When a neutral Mo-on-W antisite defect (MoW) in MoWTaTi [No. 216] (32-site supercell, all Δμ = 0 relative to the elemental phases) is calculated with r2SCAN+SOC, the E_form is -0.30 eV.
When a neutral Ga monovacancy (VGa) (next to 2 N) in Ga2InN2As [No. 44] (supercell size: 30 atoms) is calculated with r²SCAN, the displacement d_max of the most displaced host atom is 1.577 Å.